crystal  symmetry  system  method  remark  result  lab value
indium selenide In₆Se₇  No. 11  +2.4% equibiaxial strain in (001)  r2SCAN meta-GGA  -  energy difference ΔE with respect to the unstrained lattice 6.587 meV atom⁻¹; ⟨σ∥⟩ (tension positive) 1.635 GPa  -
zirconium niobium nitride Zr₃NbN₄  No. 221  -  SevenNet-l3i5 (machine-learned potential)  -  volume per atom 12 Å³ per atom  -
yttrium monoaluminate  No. 167  -  revPBE  -  formation energy per atom -3.1 eV atom⁻¹  YAlO3 (perovskite, Pnma): formation enthalpy -1813.4 kJ/mol (298 K)
rock-salt molybdenum mononitride  -  -  PBE+D2  -  electronic density of states near the Fermi level (within about 0.2 eV) 0.857 states/eV per atom; average electron speed at the Fermi level 5.926 10⁵ m/s  -
ordered InSe₀.₈₇₅S₀.₁₂₅  No. 8  -  MACE-MPA-0+D3(BJ) (machine-learned potential)  -  formation energy per atom -0.5 eV atom⁻¹  -
KInS2  R-3m  -  DFT (PBE)  -  formation energy per atom -0.9 eV atom⁻¹  -
SiO2  Pna21  -1.5% uniaxial strain along [001]  PW91  doubtful  direction-averaged hole mass mh (harmonic mean) 2.198 mₑ  -
magnesium zinc oxide MgZn₅O₆  No. 156  -  DFT (PBE)  -  volume per atom 12 Å³ per atom  -
intermetallic CaMnBi₂  No. 129  -3% equibiaxial strain in (110)  DFT (PBEsol)  -  εzz (z normal to the (110) plane) 1.665 %  -
Ni4In7Sb  R3m  +2.4% biaxial strain in the (0001) plane  DFT (PBEsol)  -  electronic density of states near the Fermi level (within about 0.4 eV) 0.480 states/eV per atom  -
ordered Hg₀.₂₅Cd₀.₇₅S  No. 156  -  DFT (PBE)  -  direction-averaged hole mass mh (harmonic mean) 0.219 mₑ  -
Zn2Hg2SeTe3  Pmm2  -  Stillinger-Weber (force field)  without LO-TO splitting  highest phonon wavenumber at q = 0 (without LO–TO splitting) 295 1/cm  -
bct elemental tin  No. 139  -  DFT (PBEsol)  -  electronic density of states near the Fermi level (within about 0.2 eV) 0.511 states/eV per atom; average electron speed at the Fermi level 15.87 10⁵ m/s; C11 61.72 GPa; C12 48.42 GPa; C13 50.65 GPa; C33 46.30 GPa  -
MnTiAsBi  No. 156  lattice parameters set to MnTiAsSb values  DFT (PBE)  -  electronic density of states near the Fermi level (within about 0.2 eV) 0.677 states/eV per atom; average electron speed at the Fermi level 2.924 10⁵ m/s; near-EF spin polarization 19.57 %; maximum spin magnetic moment on a single atom 2.915 μ_B  -
ordered MoS₁.₅Se₀.₅  No. 11  +1.2% equibiaxial strain in (001)  GFN1-xTB (tight binding)  doubtful: it relaxed to a cell whose proportions differ from the given one's by over 8%  energy difference ΔE with respect to the unstrained lattice 2.899 meV atom⁻¹; ⟨σ∥⟩ (tension positive) 2.051 GPa  -
Hf3MoSi4  Pm  -  SCAN  -  electronic density of states near the Fermi level (within about 0.2 eV) 0.369 states/eV per atom; near-EF spin polarization -5.68 %; maximum spin magnetic moment on a single atom 0.646 μ_B  -